Chevrel-phase Mo3S4 by DFT-r2SCAN => net magnetic moment 0.00 μB/atom
Mg2SnSiP4 (I-4) by DFT-r2SCAN => net magnetic moment 0.00 μB/atom
Ag2Se (Pnma) by r²SCAN+rVV10 => net magnetic moment 0.00 μB/atom
AgMg2InSe4 (Cm) by DFT-r2SCAN => net magnetic moment 0.00 μB/atom